Simulation summary

At the TASK level, sulfur on the oxygen site near the a-HfO2/1L-WS2 interface (2-coordinated site (all Hf) in amorphous HfO2, 0.7 Å away from interface 1) (remark: one site in one model; a metastable level in HSE06; not converged with the cell's size; the same calculation in HSE06 missed its lab check) shows a Fermi level at the +2/+1 charge-state crossover, relative to the monolayer WS2 VBM of 1.20 eV.